r²SCAN gives Li2AmF6 [P-31m] a magnitude of the Am spin magnetic moment with spin-orbit coupling of 4.35 μB and a spin contribution to the total magnetic moment with SOC of 4.84 μB per formula unit.

r²SCAN gives AuF$_3$ [#167] a magnitude of the Au spin magnetic moment with spin-orbit coupling of 0.50 μB.

r²SCAN gives K$_3$Ac$_3$NpO$_8$ [#166] a magnitude of the Np spin magnetic moment with spin-orbit coupling of 2.47 μB and a spin contribution to the total magnetic moment with SOC of 2.86 μB per formula unit.

r²SCAN gives TaPt [#51] a magnitude of the Ta spin magnetic moment with spin-orbit coupling of 0.21 μB.

r²SCAN+rVV10 gives CmSb$_3$S$_6$ [#11] a magnitude of the Cm spin magnetic moment with spin-orbit coupling of 6.55 μB.

r²SCAN gives Hf$_2$NbMn [#123] a magnitude of the Hf spin magnetic moment with spin-orbit coupling of 0.20 μB and a magnitude of the Mn spin magnetic moment with spin-orbit coupling of 3.68 μB.

r²SCAN+U+rVV10 predicts that BiCrCl$_6$ [#5] has a magnitude of the Cr spin magnetic moment with spin-orbit coupling of 2.73 μB.

r²SCAN gives HfTi$_3$Mn$_4$ [#123] a magnitude of the Hf spin magnetic moment with spin-orbit coupling of 0.42 μB, a magnitude of the Mn spin magnetic moment with spin-orbit coupling of 2.89 μB and a spin contribution to the total magnetic moment with SOC of 6.00 μB per formula unit.

r²SCAN+U gives CeAc2CoO6 [P21/c] a magnitude of the Co spin magnetic moment with spin-orbit coupling of 2.63 μB.

r²SCAN predicts that Ce3Pb4Sn3 [Cmmm] has a magnitude of the Ce spin magnetic moment with spin-orbit coupling of 1.01 μB and a spin contribution to the total magnetic moment with SOC of 1.18 μB per formula unit.

r²SCAN+U+rVV10 gives RbTl2MoCl8 [P2/m] a magnitude of the Tl spin magnetic moment with spin-orbit coupling of 0.19 μB and a magnitude of the Mo spin magnetic moment with spin-orbit coupling of 1.92 μB.

r²SCAN predicts that TaMn$_4$Al [#216] has a magnitude of the Mn spin magnetic moment with spin-orbit coupling of 2.21 μB.

r²SCAN+rVV10 gives K2NaPuCl6 [P21/c] a magnitude of the Pu spin magnetic moment with spin-orbit coupling of 4.53 μB.

r²SCAN+U predicts that SrBiMn$_2$O$_6$ [#107] has a magnitude of the Mn spin magnetic moment with spin-orbit coupling of 3.09 μB and a spin contribution to the total magnetic moment with SOC of 6.99 μB per formula unit.

r²SCAN predicts that Ti$_6$CoBi$_2$ [#189] has a magnitude of the Co spin magnetic moment with spin-orbit coupling of 0.66 μB.

r²SCAN gives TiRuPtCu [Pmmm] a magnitude of the Ru spin magnetic moment with spin-orbit coupling of 0.44 μB and a spin contribution to the total magnetic moment with SOC of 0.47 μB per formula unit.